r2SCAN+rVV10 predicts that KScTe$_{2}$ (P6$_{3}$/mmc) has a formation energy per atom of -1.5 eV atom⁻¹. r2SCAN gives CsCl-type RhIn (Pm-3m) a formation energy per atom of -0.5 eV atom⁻¹. r2SCAN gives Th$_{3}$Si$_{4}$ (Immm) a formation energy per atom of -0.7 eV atom⁻¹. r2SCAN+rVV10 predicts that PtIBr (Pc) has a formation energy per atom of -0.2 eV atom⁻¹. r2SCANh predicts that Cs2TiSn3O9 (P63/m) has a formation energy per atom of -2.0 eV atom⁻¹. PBE gives Ho2Ir5B2 (R-3m) a formation energy per atom of -0.7 eV atom⁻¹. PBEsol predicts that ZrVP (Pnma) has a formation energy per atom of -1.2 eV atom⁻¹. In the lab, Li2S (Fm-3m) shows a formation enthalpy of -446.6 kJ/mol (298 K). HSE06 gives anticotunnite Li$_{2}$S a formation energy per atom of -1.4 eV atom⁻¹. r2SCAN+U gives CaMnF$_{5}$ (C2/c) a formation energy per atom of -3.4 eV atom⁻¹. Measurements on MnO (manganosite, Fm-3m) find a formation enthalpy of -385.22 kJ/mol (298 K, calorimetry). PBE gives MnO (R$\bar{3}$m) a formation energy per atom of -1.2 eV atom⁻¹. r2SCAN+rVV10 predicts that MnNiBi (P4/nmm) has a formation energy per atom of 0.0 eV atom⁻¹. r2SCAN predicts that Ca3OsO6 (P21/c) has a formation energy per atom of -2.5 eV atom⁻¹. r2SCAN+U+rVV10 predicts that Sr$_{2}$FeO$_{4}$ (Cmce) has a formation energy per atom of -2.5 eV atom⁻¹. vdW-DF-cx gives TlTaBr$_{6}$ (I$\bar{4}$) a formation energy per atom of -0.9 eV atom⁻¹. r2SCAN predicts that Cr$_{3}$Si$_{11}$O$_{16}$Se$_{9}$ (P$\bar{3}$m1) has a formation energy per atom of -2.1 eV atom⁻¹. r2SCAN predicts that GdFe3CoB (P6/mmm) has a formation energy per atom of -0.2 eV atom⁻¹.